DFT results

compound, theory, Ead of O at 1/4 ML coverage [eV], differential adsorption energy of oxygen on going from 1/4 to 1/2 monolayer [eV], differential O adsorption energy from 1/2 to 1 ML [eV], adsorbate-induced work function change at 1/4 ML [eV], ν⊥(O) at 1/4 ML [cm⁻¹], layer inversion energy for the two outermost layers under adsorbed oxygen [eV atom⁻¹]
oxygen on a monolayer of Re on Ir on Pd(111) at -4.9% strain, the mean of r²SCAN and BEEF-vdW, -3.07, -2.99, -2.71, 0.06, 569, 0.62